First-principles data

When Si replacing Al in the TaN(001) / a-Al2O3 / TaN(001) stack with 4.8 O atoms per nm² in excess (2.9 Å from the outermost electrode plane at interface 1, site bonded to 4 O, 8.0×10¹³ cm⁻²) is calculated with DFT-r2SCAN (remark: one site in one model), the number of electrons donated to the metal gate by the defect, Bader partitioning is 0.40, the closest-neighbor bond length of the Si atom, to O is 1.62 Å and the Bader charge on Si is 3.30 e. When the CCHCHCHCO* fragmentation step giving CHCHCHC* + CO* on an Rh(211) slab is calculated with optB88-vdW//rev-vdW-DF2 (remark: not checked against measurements), the reaction energy with each species adsorbed separately is -0.58 eV. We ran ωB97M-V/SMD//B3LYP-D4 with 12 explicit outer waters plus a DLPNO-CCSD(T) correction found without them on coordination of the C3H3N2⁻ anion to [Au(H2O)2]⁺ in water to yield neutral [Au(C3H4N2)(OH)] and release one H2O (ligand, in any protonation state: imidazole) (remark: the same calculation in ωB97M-V/SMD missed its lab check; the method's mean absolute error on like measurements is 2.3 log units) and found that its common logarithm of the equilibrium binding constant at 25 °C is 22.8. When dicobalt hexacarbonyl tert-butylacetylene adsorbed on bare Cu(111) (molecular adsorbate, areal density 0.67 nm⁻²) is calculated with r2SCAN+rVV10 (remark: partly dissociated, with a bond stretched by over 18%), the minimum Co-Cu distance between adsorbate Co and surface Cu is 2.50 Å, the minimum C-Cu distance between adsorbate C and surface Cu is 1.99 Å, the largest Δr(Co–C) upon adsorption is 2.521 Å, the maximum change in Co–Co bond length upon adsorption is 0.448 Å and the maximum change in C–C bond length upon adsorption is 0.049 Å. We ran DFT-PBEsol on a freestanding 1-nm-thick (110)-oriented thin film of CoAl (No. 221) (5 ML, T = 300 K, I ∥ [001], atomic-sphere projection) and found that its fraction of the ballistic conductance carried by layer 1 from the top (Al/Co) is 29.0 %, its fraction of the ballistic conductance carried by layer 2 from the top (Al/Co) is 14.7 % and its fraction of the ballistic conductance carried by layer 3 from the top (Al/Co) is 12.7 %. We ran PBE0-D3(BJ)//ωB97X-D3(BJ) on gaseous Rh(NMe2)3 (name: tris(dimethylamido)rhodium) (remark: not checked against measurements; a structure keeps a stray imaginary mode) and found that its adiabatic ionization energy is 6.57 eV. When the gas-phase reaction HN(CH3)2 + Si(OCH3)(OSiH3)3 → CH3OH + Si(OSiH3)3(N(CH3)2) (second reactant: a molecular model of a methoxy group; surface modeled: silica) is calculated with ωB97X-D3(BJ), the r(H–O) for the bond formed in the first product is 0.96 Å, the H–O Mayer bond order in the first product (new bond) is 0.98, the new Si–N bond length in the second product is 1.69 Å, the Mayer's bond order for the new silicon-nitrogen bond in the second-listed product is 1.21 and the Si Hirshfeld charge (reaction site, product 2) is 0.57 e. When the (P_Ge–H_i) defect complex in Ge (at the measured lattice, charge 0, atom: Ge with 1 H at 1.60 Å, 3 Ge at 2.42 Å and 1 P at 3.11 Å, 1.6 Å from the defect) is calculated with DFT-r2SCAN, the ground-state partial charge on germanium from Bader analysis is 0.28 e and the Ge Bader charge variation ΔQ with respect to the perfect lattice is 0.28 e. When the point defect Ta_i in rutile TiO2 (No. 136) is calculated with DFT-HSE06 (remark: a lower state may be missing; spin-orbit coupling matters here, and is left out; a less sure level; less sure for a partly filled d or f shell; the host's gap is unsure; the guest may have taken a host atom's site; this method missed its lab check), the (4+/3+) thermodynamic transition level above the valence band edge is 3.37 eV and the (4+/3+) thermodynamic transition level below the conduction band edge is 0.04 eV. When the Σ33 (441)[1-10] symmetric tilt grain boundary in CsCl-type IrAl is calculated with PBEsol + Landauer transport (remark: the same calculation in r2SCAN missed its lab check on pure metals' clean boundaries; may not be converged), the resistance-area product is 7.44 fΩ m², the mean electron reflectivity is 70.7 % and the conductance per area from the Landauer formula is 0.09509 ×10¹⁵ S/m². When monoclinic P21/c ZrO2 with 9.38% cation-site Zn doping and 4.69% of O sites vacant for charge compensation (fully relaxed, single Zr29Zn3O61 SQS) is calculated with r2SCAN+rVV10, the theoretical density is 5.690 g cm⁻³ and the effective frequency of the polar phonons is 338 cm⁻¹. When the point defect O_i in monoclinic ZrO2 (No. 14) (spin-1/2 center with charge +1 and roughly C1 symmetry) is calculated with r2SCAN on HSE06 geometries (remark: this charge is never the stable one), the N↑ − N↓ summed over all O atoms is 1.03 electrons and the N↑ − N↓ summed over all Zr atoms is -0.03 electrons. We ran r2SCAN+rVV10//rev-vdW-DF2 on the reaction MoO2F2(g) + 3/2 N2H4(g) → Mo(s) + 3/2 N2(g) + 2 H2O(g) + 2 HF(g) (remark: this method missed its lab check, putting depositions too far uphill) and found that its ΔE_elec of reaction is 0.14 eV, its reaction free energy ΔG(T = 200 °C, p_i = 1 bar for each gas) is -2.02 eV, its reaction free energy ΔG(T = 300 °C, p_i = 1 bar for each gas) is -2.43 eV and its reaction free energy ΔG(T = 400 °C, p_i = 1 bar for each gas) is -2.84 eV. When ε1-Cu3Ge (structure optimized with r2SCAN, axes chosen so that b > c > a) is calculated with r2SCAN + SOC, the ρλ along the a axis at constant λ is 8.61 ×10⁻¹⁶ Ω m², the b-axis ρ₀λ figure of merit in the constant-mean-free-path approximation is 9.25 ×10⁻¹⁶ Ω m², the resistivity–mean free path product for transport along c, constant-λ approximation is 11.1 ×10⁻¹⁶ Ω m² and the constant-mean-free-path ρλ (harmonic mean over the three principal axes) is 9.56 ×10⁻¹⁶ Ω m². When lanthanum-doped wurtzite Al0.67Sc0.33N (8.33% of cation sites) ((0001) layer biaxially strained by +1%, one Al28Sc16La4N48 quasirandom cell, no configurational averaging) is calculated with r2SCAN+rVV10, the volume per cation site is 24.67 Å3, the c/a ratio is 1.499, the average internal parameter u is 0.4018 and the half the trace of the in-plane stress tensor (tensile positive) is 2.5 GPa. When an O atom (bonded to 3 In and 1 Ga at 1.89 to 2.31 Å) in InGaZnO4 quenched into the amorphous state at 3 K ps⁻¹ (quenched structure 5, no defects) is calculated with DFT-r2SCAN (remark: such values missed their lab check; a learned potential made the glass), the ¹⁷O quadrupolar coupling constant C_Q is 2.97 MHz and the asymmetry η_Q of the quadrupole coupling tensor is 0.47. When an In atom (neighbours O at 2.19, 2.21, 2.23, 2.28 and 2.30 Å; H at 1.87 Å; nearest metal Ga at 3.14 Å; 1.87 Å from the defect) at interstitial H (charge -1; as H on metal; nearest metals In at 1.9 Å, In at 1.9 Å, Ga at 2.7 Å, Ga at 2.8 Å and Ga at 3.3 Å) in amorphous InGaO_x (In/Ga = 1/2) is calculated with HSE06 ΔSCF on r2SCAN geometries (remark: not checked against measurements; a learned potential made the glass; usually not the lowest form at this charge; without the cell's charged background, about 0.2 eV higher per unit of positive charge), the In 3d binding energy relative to the average for indium in the defect-free film is 0.29 eV. When the point defect Cu_Si in Si2N2O (No. 36) (charge -2, spin 1/2, about C1 symmetry, nucleus: Si with 1 O at 1.63 Å and 3 N at 1.65 to 1.74 Å, 2.98 Å from the atom with the most spin) is calculated with DFT-HSE06 (remark: the isotropic part lacks core polarization), the ²⁹Si isotropic hyperfine coupling constant is 5.43 MHz and the ²⁹Si dipolar hyperfine coupling T (A∥ = a_iso + 2T) is 0.47 MHz. We ran binary-encounter-Bethe (BEB) theory on Hartree-Fock orbitals with an ωB97M-V threshold on gaseous SiClBr3 (name: tribromochlorosilane) (remark: not checked against measurements) and found that its 12 eV total electron ionisation (EI) cross-section is 0.222 Å², its 15 eV total electron ionisation (EI) cross-section is 2.33 Å², its 20 eV total electron ionisation (EI) cross-section is 6.66 Å², its 30 eV total electron ionisation (EI) cross-section is 12.1 Å², its 50 eV total electron ionisation (EI) cross-section is 16.0 Å² and its 70 eV total electron ionisation (EI) cross-section is 16.5 Å². We ran DFT-r2SCAN on a freestanding 0.47-nm-thick (110)-oriented thin film of Nb (No. 229) (2 ML thick) and found that its separation of atomic planes 1 and 2 from the top after relaxation is 2.136 Å. When tris(acetylacetonato)ruthenium adsorbed on a full inhibitor layer of (dimethylamino)trimethylsilane (bound by SiMe3(NMe2) + H* → SiC3H9* + C2H7N; 2.8 per nm²), less one molecule per cell, on amorphous SiO2 surface bearing 4.1 OH groups per nm² (1.45 nm² periodic slab model) is calculated with rev-vdW-DF2//r2SCAN+rVV10 (remark: not checked against measurements; crowded by its periodic images; one patch of a glass that a learned potential made; the slab has a lower form), the adsorption energy for molecular (undissociated) adsorption, negative if favorable is -0.78 eV. When the second transition state in the aqueous cleavage of the Ti-N bond of Ti(OH)3-NH2 (a cluster model of the oxidised surface of a nitride of Ti) by H2O2 (keeping its O-O bond) (3 further explicit waters, etchant at 1 mol/L, a path on which the metal first binds the new group; at this point: H transfer) is calculated with B3LYP-D4/C-PCM, the Ti–N distance to the leaving group is 2.225 Å and the imaginary-mode frequency ν_i (magnitude) is 102 cm⁻¹. When a single Na atom on free-standing graphene with a V_C monovacancy, 6% biaxial tensile strain is calculated with RPBE on r2SCAN+rVV10 geometries (remark: not checked against measurements; the saddle is unconfirmed; assumes that the spin changes freely), the penetration barrier through the sheet from the landing site is 3.40 eV. We ran transition-state theory on RPBE//r2SCAN+rVV10 on the reaction SiH3Cl(g) → SiH2Cl* + H* (dissociative adsorption) at neighbouring atoms of two dimers in one row (bare Ge and bare Ge) on clean Si(001)-2×1 (2.36 nm² cell) (remark: r2SCAN+rVV10 missed its lab check on barriers; a state with two lone dangling bonds may have a lower, spin-polarized form) and found that its log10 of the reaction rate per free site in s⁻¹ from the gas at 1 Torr and 400 °C is -3.4, its log10 of the reaction rate per free site in s⁻¹ from the gas at 1 Torr and 600 °C is -2.2, its log10 of the reaction rate per free site in s⁻¹ from the gas at 1 Torr and 800 °C is -1.4 and its log10 of the reaction rate per free site in s⁻¹ from the gas at 1 Torr and 1000 °C is -0.8. We ran ωB97M-V//ωB97X-D3(BJ) on the loss of neutral In from gas-phase In(OH)⁺ to give OH⁺ (remark: not checked against measurements) and found that its ΔE of dissociation at 0 K is 7.87 eV. When the reaction RuO4 → RuO3* + O* on Cu2O(100) with 5.6 bridging OH/nm² (model of native copper oxide) (1.43 nm² periodic slab model) is calculated with r2SCAN+rVV10 (remark: this method missed its lab check on barriers; a lower path may exist; a spin crossing wasn't calculated; a structure isn't fully relaxed; an electron probably moves on adsorption; its electronic state is in doubt), the transition-state energy relative to the adsorbed state is 1.12 eV. When off-center Zr on the Al site in CuAl2 (No. 140) is calculated with DFT-PBEsol (remark: not checked against measurements; a host atom left its site as it relaxed), the formation energy above that of the most favorable Zr site, at the Cu-rich extreme where the formation energy of a native defect falls to zero is 0.00 eV, the formation energy above that of the most favorable Zr site, at the Al-rich extreme where the formation energy of a native defect falls to zero is 0.00 eV and the ΔE_f relative to the most stable Zr site (midpoint chemical potentials) is 0.00 eV. When an extra Al atom in amorphous Ta36Si14N50 (relaxed from the largest voids, mean over sites) is calculated with DFT-r2SCAN (remark: a learned potential made the glass), the net Bader charge on Al at the saddle point of the lowest-barrier jump is 2.47 e, the volume assigned to aluminum by Bader partitioning at the transition state of the lowest-activation-energy hop is 4.0 Å3, the local magnetic moment of Al at the transition state of the lowest-barrier jump is 0.0 Bohr magnetons and the d_min(Al–X), X = any atom, at the lowest-energy-barrier saddle point is 1.85 Å. When Al(CH3)* dissociation into Al* and CH3* on Co(0001) is calculated with r2SCAN+rVV10//rev-vdW-DF2 (remark: the same calculation in rev-vdW-DF2 missed its lab check), the activation energy (E_a) relative to the adsorbed reactant state is 1.24 eV. When the gas-phase reaction Si(tBu)F3 → SiHF3 + Me2C=CH2 is calculated with r2SCAN-D4//PBE0-D3(BJ) (remark: not checked against measurements), the ΔH_rxn at 298 K is 120.2 kJ mol⁻¹. We ran r2SCAN-D4/SMD//B3LYP-D4 on the aqueous cleavage of the Si-N bond of Si(OH)3-N(SiH3)2 (a cluster model of silicon nitride) by water (helped by NH4⁺) (3 further explicit waters, etchant at 1 mol/L, associative path) (remark: this method missed its lab check; ωB97M-V's Si-N barriers are far below those from measured etch rates) and found that its Gibbs energy of activation at 25 °C taken as the largest increase from the reactants or any preceding minimum is 87.3 kJ mol⁻¹ and its log10 of the Eyring rate constant per bond (s⁻¹) at 25 °C and 1 M etchant is -2.5. We ran PBEsol ΔSCF on r2SCAN+rVV10 geometries on an N atom (in C10H24MoN3; bonded to C and Mo, and to Hf of the surface) of the adsorbed product of the step O-H* + Mo(NtBu)2(NMe2)2 → O-Mo(NtBu)2(NMe2)* + HNMe2 on hydroxylated monoclinic HfO2(-111) surface (2.3 terminal OH/nm², 2.3 bridging OH/nm²) (adsorbate coverage of 0.76 per nm²) (remark: not checked against measurements; the product may have lower forms) and found that its core-level N 1s binding-energy shift (relative to N bonded to C and Mo in gaseous Mo(NtBu)2(NMe2)2) is -0.17 eV.